{"formula": "TiSi2 (Strukturbericht C54), (113) twin boundary, W on Si site", "case": "boundary solute density of one atom per 0.72 nm², a, b and c assigned from shortest to longest axis", "xc": "DFT (r2SCAN)", "remark": "not checked against measurements", "impurity segregation energy at the most favourable site with respect to a substitutional lattice site in bulk TiSi2 (negative = exothermic) [eV]": -1.81}